Calculated properties

HgAg2GeSe3Te(010) [Cm] (film 8.4 angstroms in thickness) was studied in MS0 (remark: doubtful: it includes the strain energy of another functional's geometry), where its surface energy per unit area equals 0.22 J m-2.

Cu3Ag2(0001) [R-3m] (film 10.7 angstroms in thickness) was studied in EAM (force field), where its surface energy per unit area equals 0.89 J m-2.

The (110) surface of AuInSn [F-43m] (11.7 Å film) was studied in SCAN+rVV10 (remark: doubtful: it includes the strain energy of another functional's geometry), where its surface energy per unit area equals 0.71 J m-2.

AuV4AsN2(11-20) [P-6m2] (film 6.0 angstroms in thickness) was studied in WC (remark: doubtful: it includes the strain energy of another functional's geometry), where its surface energy per unit area equals 2.20 J m-2.

ZnRu4Hf5(101) [P4/mmm] (film 12.6 angstroms in thickness) was studied in rMS-RPBEl (remark: doubtful: it includes the strain energy of another functional's geometry), where its surface energy per unit area equals 2.72 J m-2.

The (110) surface of TiRu5Si4 [P4/mmm] (6.2 Å film) was studied in r2SCAN+SOC (remark: doubtful: it includes the strain energy of another functional's geometry), where its surface energy per unit area equals 1.91 J m-2.

Within PET-MAD-S 1.6 (machine-learned potential), the (010) surface of Ag5Cu [Cm] (7.1 Å film) is found to have a surface energy per unit area of 1.13 J m-2.

Within PET-OMAD-S+D3(BJ) (machine-learned potential), Pb2CsCl5(100) [Immm] (film 10.8 angstroms in thickness) is found to have a surface energy per unit area of 0.38 J m-2.

The (110) surface of BaIr8P4 [I4/m] (14.6 Å film) was studied in DFT-PBEsol, where its surface energy per unit area equals 2.09 J m-2.

Within HSE12, AlZnSbTe(11-20) [R3m] (film 8.7 angstroms in thickness) (remark: doubtful: it includes the strain energy of another functional's geometry) is found to have a surface energy per unit area of 0.46 J m-2.

Within SevenNet-l3i5 (machine-learned potential), LaHS2(010) [P2_1/m] (film 13.2 angstroms in thickness) is found to have a surface energy per unit area of 0.44 J m-2.

The (110) surface of HfTiCoIn [P4mm] (6.3 Å film) was studied in DFT-PBEsol, where its surface energy per unit area equals 1.47 J m-2.